Task: estimate the DFT-r2SCAN result for interstitial Cl in amorphous InGaZnO4 of low density (5.53 g/cm³) (at a site where it rests at charge -1 as a chloride ion, with Cl bonded to Zn at 2.28 Å, Zn at 2.63 Å, Fermi level at the conduction band minimum, against ½Cl2) (remark: a learned potential made the glass; not checked against measurements; one site in one model).
Answer: formation energy in charge state -1 -0.92 eV

Task: estimate the RPBE//rev-vdW-DF2 result for the P2/Mo(321) adsorption system (remark: the same calculation in rev-vdW-DF2 missed its lab check; some starts fell apart, so it may be short-lived).
Answer: formation energy referenced to gas-phase PH₃ and H₂ -3.12 eV